DFT results

Within DFT-PBEsol, a sheet of Al8Te4SeS3 (remark: doubtful) is found to have a conduction band minimum below the vacuum level of 3.89 eV.